Calculated properties

According to PBEsol0, CdHgZnS<sub>3</sub> (Pmm2) has a computed bandgap of 2.16 eV.